DD-PBE0 on HSE06 geometries predicts that Zr on C's site in C in Fd-3m (charge -1, spin 1/2, about D2d symmetry, nucleus: C with 4 C at 1.51 to 1.54 Å, 5.07 Å from the atom with the most spin, mean of 8 alike) has a ¹³C Fermi contact term a of 3.96 MHz, a dipolar ¹³C hyperfine coupling constant T (A∥ = a_iso + 2T) of 0.04 MHz and a Voronoi spin population of the atom of 0.001 electrons.